formula & space group & system & functional & remark & thermopower S with 1e+18 carriers/cm³ at 300 K [μV/K] & thermopower S with 1e+19 carriers/cm³ at 300 K [μV/K] & thermopower S with 1e+20 carriers/cm³ at 300 K [μV/K] & thermopower S with 1e+21 carriers/cm³ at 300 K [μV/K] \\
\hline
orthorhombic ZnMoTeO$_{6}$ & P2$_{1}$2$_{1}$2 & positive charge carriers (holes) & HSE06 with spin–orbit coupling & - & 759 & 561 & 364 & 180 \\
monoclinic Ba$_{2}$Ag$_{2}$HfSe$_{5}$ & C2/m & positive charge carriers (holes) & r2SCAN with spin–orbit coupling & The undoped crystal's own electrons and holes change the coefficient by 10 μV/K or more up to 10¹⁸ per cm³ at 600 K and up to 10¹⁹ at 900 K, and the second set's often at heavier doping and lower temperature too. Those values, of which some even have their sign reversed, hang on the gap, and on giving electrons and holes the same relaxation time. r2SCAN usually makes a gap too narrow. HSE06 gives these bands a gap of 0.85 eV & 396 & 208 & 72 & 34 \\